{"formula": "rhombohedral K₂Mo₃S₄", "sg": "R-3", "xc": "DFT-r2SCAN", "formation energy [eV/atom]": -0.96}
{"formula": "NpTe3", "sg": "P21/m", "xc": "r2SCAN+rVV10", "formation energy [eV/atom]": -0.83}
{"formula": "monoclinic Cs₃LuH₆", "sg": "P2₁/c", "xc": "DFT-HSE06", "formation energy [eV/atom]": -0.33}
{"formula": "Ba2NiNbO6", "sg": "P63mc", "xc": "r2SCAN+U", "formation energy [eV/atom]": -2.72}
{"formula": "Cd3PtS4", "sg": "P-43m", "xc": "r2SCAN+rVV10", "formation energy [eV/atom]": -0.41}
{"formula": "tetragonal LiBe₂InTe₄", "sg": "I-4", "xc": "r2SCAN+rVV10", "formation energy [eV/atom]": -0.58}
{"formula": "monoclinic Cd₄(NO₃)F₇", "sg": "C2/m", "xc": "HSE06+D3", "formation energy [eV/atom]": -1.74}
{"formula": "tetragonal Ni₂Pt", "sg": "I4/mmm", "xc": "DFT-r2SCAN", "formation energy [eV/atom]": 0.02}